First-principles data

PtPd8Sn2 (Immm), (001) surface, 5.9 Å film by r2SCAN+SOC (remark: doubtful) -> density of states within about 0.2 eV of the Fermi level 0.722 states/eV per atom
In3 Ti1 Zr4 (I4/mmm, tetragonal), (100) surface plane, film thickness 6.5 Å by DFT-LDA -> density of states within about 0.2 eV of the Fermi level 1.408 states/eV per atom
Sc2Pt2Ga (Immm), (100) surface, 8.5 Å film by DFT (PBEsol) -> density of states within about 0.2 eV of the Fermi level 0.738 states/eV per atom
Co3Ni (R-3m), (11-20) surface, 7.3 Å film by HSE03 -> density of states within about 0.2 eV of the Fermi level 0.263 states/eV per atom, spin polarisation near the Fermi level 12.25 %, largest spin moment on one atom 2.198 μB
Ti6GaC (R-3), (11-20) surface, 7.7 Å film by HISS -> density of states within about 0.2 eV of the Fermi level 0.665 states/eV per atom
Co1 Cu3 Ni1 (R3m, rhombohedral), (11-20) surface plane, film thickness 3.7 Å by AM05 -> density of states within about 0.2 eV of the Fermi level 1.039 states/eV per atom, spin polarisation near the Fermi level -61.07 %, largest spin moment on one atom 1.956 μB
Mg1 Pd1 Rh1 Sc1, (110)-oriented slab, thickness ≈ 11 Å, Li substituted for the outermost Mg by HSE06 hybrid DFT -> density of states within about 0.2 eV of the Fermi level 0.364 states/eV per atom
Au1 Cu1 Pd1 Sn2, (11-20)-oriented slab, ~9 Å thick, indexed on the ordered crystal's axes, outermost Sn replaced by Sb by r2SCAN meta-GGA -> density of states within about 0.2 eV of the Fermi level 0.332 states/eV per atom
Au5 Cu6 Ni1 (Cmmm, orthorhombic), (010) surface plane, film thickness 11.7 Å by HISS (remark: doubtful) -> density of states within about 0.2 eV of the Fermi level 0.165 states/eV per atom
Mo8 Ti1 (I4/mmm, tetragonal) by HSE06 hybrid DFT -> density of states within about 0.2 eV of the Fermi level 0.382 states/eV per atom
Co1 Ge2 La1 (Cmcm, orthorhombic), (001) surface plane, film thickness 10.5 Å by DFT-LDA -> density of states within about 0.2 eV of the Fermi level 0.901 states/eV per atom, largest spin moment on one atom 0.000 μB
Ru12 W1 (Im-3, cubic), (001) surface plane, film thickness 10.7 Å by r2SCAN meta-GGA -> density of states within about 0.2 eV of the Fermi level 1.192 states/eV per atom
Ni2 Sn1 Te2 (P6<sub>3</sub>/mmc, hexagonal), two-dimensional (2D) nanosheet, number of layers: 3 by r2SCAN+rVV10 -> density of states within about 0.2 eV of the Fermi level 0.589 states/eV per atom
In1 Ir2 W1 (P4/mmm, tetragonal), (110) surface plane, film thickness 4.0 Å by r2SCAN+SOC -> density of states within about 0.2 eV of the Fermi level 0.848 states/eV per atom
Pt3Au2Cu4 (C2/m), (100) surface, 8.0 Å film by DFT (PBEsol) -> density of states within about 0.2 eV of the Fermi level 0.612 states/eV per atom
Ta5Co (Cmmm) by HSE06 hybrid DFT -> density of states within about 0.2 eV of the Fermi level 0.706 states/eV per atom